Calculations on NiPtGe4 (space group P2/m, monoclinic) (SL with (m, n) = (1, 1)) with PBEsol yield a bulk modulus of 128 GPa.
Calculations on RuWO4 (space group Cmmm, orthorhombic) (SL with (m, n) = (1, 1)) with PBEsol yield a calculated band gap of 0.00 eV.
Calculations on U2AsPS2 (space group P4/nmm, tetragonal) (SL with (m, n) = (2, 2)) with OFR2 yield a calculated band gap of 0.00 eV.
Calculations on FeNiGe2 (space group P6/mmm, hexagonal) (SL with (m, n) = (1, 1)) with PBEsol yield a density of states within about 0.4 eV of the Fermi level of 0.759 states/eV per atom, a spin polarisation near the Fermi level of -29.18 % and a largest spin moment on one atom of 1.306 μB.
With PBEsol+DMFT, we obtain for MoPt2 (space group Immm, orthorhombic) a largest lasting moment of a d shell in the paramagnet of 0.137 μB, a largest instantaneous moment of a d shell of 1.788 μB and a mass enhancement of the quasiparticles of 1.080.
With r²SCAN, we obtain for Ru3P2 (space group P-3m1, trigonal) a density of states within about 0.4 eV of the Fermi level of 0.539 states/eV per atom.
With PBEsol, we obtain for MnCoFe2Al8 (space group P4/mmm, tetragonal) (SL with (m, n) = (1, 1)) a volume of 12.6 Å³/atom.
When NbCr2 (Fd-3m) is measured, a = 6.98 Å (C15) and the density is 7.76 g/cm³. With r²SCAN, we obtain for C15 NbCr2 a lattice constant a of 6.898 Å, a density of 7.970 g/cm³, a mean distance to the nearest neighbour of 2.579 Å and a mean distance from Nb to its 16 nearest neighbours of 2.891 Å.
With PBEsol, we obtain for Nb4Co4InGa (space group P4/m) (1 + 1 superlattice) a density of states within about 0.4 eV of the Fermi level of 0.662 states/eV per atom.
Calculations on Ir2Pb3 (space group P-3m1, trigonal) with r²SCAN yield a formation energy of 0.27 eV/atom.
With r²SCAN+D3(BJ), we obtain for NbMoS4 (space group R-3m) (1 + 1 superlattice) a volume of 18.8 Å³/atom.
Calculations on CaLaTeSe (space group P4mm, tetragonal) (SL with (m, n) = (2, 2)) with PBEsol yield a density of states within about 0.4 eV of the Fermi level of 0.400 states/eV per atom.
With HSE06, we obtain for AgFeCl3I (space group P1, triclinic) a calculated band gap of 2.40 eV.
Calculations on Fe3Ni3C2 (space group P321, trigonal) (SL with (m, n) = (1, 1)) with r²SCAN (remark: doubtful) yield a formation energy of 0.14 eV/atom.
With TPSS, we obtain for TiVB2 (space group Pmc21, orthorhombic) (SL with (m, n) = (2, 2)) (remark: doubtful: it includes the strain energy of another functional's geometry) a formation energy of -0.87 eV/atom.
With PBEsol, we obtain for Sr3Ca3Zn2 (space group Pmmm) (1 + 1 superlattice) a density of states within about 0.4 eV of the Fermi level of 0.969 states/eV per atom.
Calculations on HfSnPb (space group Amm2) (1 + 1 superlattice) with PET-MAD-S 1.6 (machine-learned potential) yield a bulk modulus of 79 GPa.
With r²SCAN, we obtain for SrZnIn2Pb (space group I4mm) a density of 7.097 g/cm³, a mean distance to the nearest neighbour of 2.899 Å, a lattice constant a of 4.835 Å, a lattice constant c of 11.81 Å and a mean distance from Pb to its nearest neighbour of 2.705 Å.
Calculations on a 2D sheet of CaMgSbI with HSE06+D3 yield an ionization potential of 5.58 eV.
Calculations on Co3Ni3Pt2 (space group Pmmn) (2 + 2 superlattice) with PBEsol yield a density of states within about 0.4 eV of the Fermi level of 1.212 states/eV per atom, a spin polarisation near the Fermi level of -50.42 %, a largest spin moment on one atom of 1.741 μB, a magnetocrystalline anisotropy (positive for an easy axis) of 0.080 meV/atom, a magnetocrystalline anisotropy per volume (positive for an easy axis) of 1.093 MJ/m³ and an orbital moment of the most magnetic element of 0.062 μB.
Calculations on SrCaIr2 (space group Pmc21, orthorhombic) with mBEEF yield a calculated band gap of 0.00 eV.
With HSE06, we obtain for YNi2SiGe (space group P4/nmm, tetragonal) (SL with (m, n) = (1, 1)) a calculated band gap of 0.00 eV.
With PBEsol, we obtain for La2Co2Si3Ge3 (space group Pmm2, orthorhombic) (SL with (m, n) = (1, 1)) a formation energy of -0.71 eV/atom.
With OFR2, we obtain for ditungsten carbide (space group Pbcn, orthorhombic) a density of states within about 0.4 eV of the Fermi level of 0.484 states/eV per atom.